DFT results

1. rhombohedral Ca$_2$Zr$_7$O$_{16}$ (R-3, no. 148): DFT (r2SCAN) elastic stiffness C11 306 GPa, elastic stiffness C12 124 GPa, elastic stiffness C13 124 GPa, elastic stiffness C33 303 GPa, elastic stiffness C44 99.8 GPa, elastic stiffness C14 0.7 GPa
2. orthorhombic BaRhSb$_2$ (Cmcm, no. 63): r2SCAN+rVV10 elastic stiffness C11 106 GPa, elastic stiffness C12 42.0 GPa, elastic stiffness C13 41.3 GPa, elastic stiffness C22 115 GPa, elastic stiffness C23 56.8 GPa, elastic stiffness C33 126 GPa
3. triclinic Ba$_2$CoF$_6$ (P-1, no. 2): r2SCAN+U elastic stiffness C45 0.1 GPa, elastic stiffness C46 -0.1 GPa, elastic stiffness C56 0.2 GPa
4. Zr2TaCo2 (Immm): DFT (r2SCAN) elastic stiffness C11 236 GPa, elastic stiffness C12 151 GPa, elastic stiffness C13 130 GPa, elastic stiffness C22 250 GPa, elastic stiffness C23 110 GPa, elastic stiffness C33 223 GPa
5. MnPO3F·2H2O (P-1): r2SCAN+U+rVV10 elastic stiffness C24 0.5 GPa, elastic stiffness C25 -4.4 GPa, elastic stiffness C26 -4.4 GPa, elastic stiffness C34 8.6 GPa, elastic stiffness C35 -3.9 GPa, elastic stiffness C36 5.9 GPa
6. rhombohedral Mn$_2$AlCr$_3$Se$_8$ (R-3m, no. 166): DFT (r2SCAN) elastic stiffness C11 120 GPa, elastic stiffness C12 55.2 GPa, elastic stiffness C13 47.5 GPa, elastic stiffness C33 126 GPa, elastic stiffness C44 27.4 GPa, elastic stiffness C14 8.4 GPa
7. monoclinic BaMg$_9$Al$_3$ (C2/m, no. 12): DFT (r2SCAN) elastic stiffness C11 77.8 GPa, elastic stiffness C12 23.9 GPa, elastic stiffness C13 23.2 GPa, elastic stiffness C22 81.2 GPa, elastic stiffness C23 22.8 GPa, elastic stiffness C33 85.0 GPa
8. Ag2MgTeS4 (Imma): DFT (r2SCAN) elastic stiffness C11 104 GPa, elastic stiffness C12 59.4 GPa, elastic stiffness C13 51.4 GPa, elastic stiffness C22 107 GPa, elastic stiffness C23 62.5 GPa, elastic stiffness C33 109 GPa
9. orthorhombic Ca$_2$GaSbSe$_5$ (Cmc2$_1$, no. 36): r2SCAN+rVV10 elastic stiffness C44 20.5 GPa, elastic stiffness C55 38.5 GPa, elastic stiffness C66 23.5 GPa
10. orthorhombic Ba$_2$Y(CO$_3$)$_2$F$_3$ (Pbcn, no. 60): DFT (r2SCAN) elastic stiffness C44 37.3 GPa, elastic stiffness C55 25.3 GPa, elastic stiffness C66 33.3 GPa
11. CrMnFe2 (F-43m): DFT (r2SCAN) elastic stiffness C11 182 GPa, elastic stiffness C12 86.6 GPa, elastic stiffness C44 106 GPa
12. hexagonal CaTiGe$_3$ (P6$_3$/mmc, no. 194): DFT (r2SCAN) elastic stiffness C11 155 GPa, elastic stiffness C12 68.2 GPa, elastic stiffness C13 45.8 GPa, elastic stiffness C33 120 GPa, elastic stiffness C44 41.1 GPa